First-principles data

the gas-phase electron-impact dissociative ionization e + IrF4 → IrF3⁺ + F + 2e was studied in r2SCAN-D4//ωB97X-D3(BJ) (remark: not checked against measurements; includes a large, rough spin-orbit shift; a ground state's spin is unsure), where its thermodynamic threshold (T = 0 K) equals 14.92 eV. Within ωB97M-V//ωB97X-D3(BJ), the gas-phase dissociative ionization e⁻ + CoCl2(OMe2) → CoCl2⁺ + Me2O + 2 e⁻ (remark: not checked against measurements) is found to have a thermodynamic threshold (T = 0 K) of 11.70 eV.